First-principles data

r²SCAN gives Sr3Zn3Cd2InGa6 in C2 (remark: doubtful) an energy relative to the composition-weighted average of SrZnInGa2 and SrZnCdGa2 in their Imm2 forms of -1.245 meV per atom.